{"formula": "Mn2PaO6", "sg": "I4/mmm", "xc": "r2SCAN+U", "largest spin moment within a sphere [μB]": 2.96}
{"formula": "CsAgRuCl₆", "sg": "C2, monoclinic", "xc": "r2SCAN+rVV10", "largest spin moment within a sphere [μB]": 1.24}
{"formula": "VPd₂", "sg": "Immm, orthorhombic", "xc": "r²SCAN", "largest spin moment within a sphere [μB]": 1.56}
{"formula": "Fr₂LiMnO₄", "sg": "Cmc2₁, orthorhombic", "xc": "r2SCAN+U", "largest spin moment within a sphere [μB]": 1.55, "mean spin splitting in the top 1 eV of filled states [eV]": 0.002, "mean spin splitting in the bottom 1 eV of empty states [eV]": 0.005, "best other order less best altermagnet [meV per magnetic atom]": 0.0}